Computed values

PET-MAD-S 1.6 (machine-learned potential) gives orthorhombic Fr₂TeS₂ [Cmc2₁, No. 36] (remark: without LO-TO splitting) a highest optical phonon frequency at Γ of 336 cm⁻¹.
DFT-PBEsol predicts that tetragonal RhCo₂ [P4/nmm, No. 129] (remark: without LO-TO splitting) has a highest optical phonon frequency at Γ of 263 cm⁻¹.